We ran MACE-MPA-0 (machine-learned potential) on neutral antisite Ga on the Mg sublattice in rhombohedral Ca2Mg3Ga (R-3m) (24-site supercell, all Δμ = 0 relative to the elemental phases) and found that its formation energy is -0.6 eV.